Calculated properties

According to r²SCAN+rVV10, amorphous Si41Y24Al18La17 oxide (remark: a learned potential made the glass) has a mass density of 4.043 g/cc, a modulus of elasticity in tension of 86.7 GPa, an average cation coordination number of 5.24, a mean bond distance of 2.075 angstrom and a formation energy per atom of -3.40 eV/atom. According to r²SCAN+rVV10, amorphous Si74Sr13Y13 oxide (remark: a learned potential made the glass) has a mass density of 3.029 g/cc, a modulus of elasticity in tension of 67.2 GPa, an average cation coordination number of 4.64, a mean bond distance of 1.929 angstrom and a formation energy per atom of -3.15 eV/atom.